Computed values

formula, space group, method, result
SrAuAs, P63/mmc, DFT-PBEsol, shear modulus (VRH average) 37.12 GPa; VRH Young's modulus 93.40 GPa; C11 154.8 GPa; C12 64.70 GPa; C13 27.88 GPa; C33 77.98 GPa
CaMgSe₂ (calcium magnesium selenide), #123, DFT-r2SCAN, V/N 23.6 Å³ per atom
ordered TaMo₀.₅W₁.₅, #65, DFT-PBEsol, V/N 16.2 Å³ per atom
ScTiIr, P-62m, PET-OMAD-S (machine-learned potential), softest optical mode frequency at q = 0 (negative if unstable) 71.67 cm^-1